Computed values

r2SCAN+SOC predicts that the neutral Al vacancy (site 2 of 3) in tetragonal Zr2NiAl8 (space group P4/mmm) (pure-element reservoirs, 33-atom supercell) has a ΔEf of 1.30 eV. r2SCAN+rVV10 gives a neutral Pt-on-Al antisite defect (8-fold site) in tetragonal RuPtNi2Al2 (space group P4mm) (pure-element reservoirs, 24-atom supercell) a ΔEf of 0.96 eV. PBEsol predicts that the neutral O interstitial in triclinic In6AlP5Sb2 (space group P1) (pure-element reservoirs, 28-atom supercell) has a ΔEf of -2.62 eV. PBEsol gives a neutral Si-on-Ir antisite defect in orthorhombic IrCo3Si2 (space group Pmc2_1) (pure-element reservoirs, 24-atom supercell) a ΔEf of 0.33 eV. HSE06 predicts that a neutral Sr interstitial in SrMnTeO6 (space group P312) (27-atom cell, from the pure elements) has a ΔEf of -3.10 eV. SOGGA gives the neutral Mg self-interstitial in rhombohedral SrMg4AgZn2 (space group R-3m) (pure-element reservoirs, 32-atom supercell) (remark: doubtful: it includes the strain energy of another functional's geometry) a ΔEf of 0.50 eV. HSE06 gives the neutral S vacancy in orthorhombic Al2SSe2 (space group Imm2) (pure-element reservoirs, 45-atom supercell) a ΔEf of 2.56 eV. HSE06 gives the neutral Ti self-interstitial in tetragonal LaTi2Ir2 (space group I4/mmm) (pure-element reservoirs, 25-atom supercell) (remark: doubtful: it includes the strain energy of another functional's geometry) a ΔEf of 1.86 eV.